Simulation summary

Calculations on NaSO2Br [P21/m] with DFT-PBEsol yield a V/N of 21 Å³ per atom. Calculations on an atomically thin sheet of trigonal As2Se3 (arsenic triselenide) [P-3m1] (1L) with r2SCAN+D3(BJ) yield a conduction band minimum below the vacuum level of 4.5 eV. Calculations on orthorhombic Rh2Ta [Pnma] with PBEsol+DMFT yield a calculated VBM–CBM gap of 0.0 eV. With DFT-PBEsol, we obtain for a (110)-oriented surface of tetragonal AgCaSr [I4mm] (t_film = 10.7 Å) an electron work function of 2.7 eV.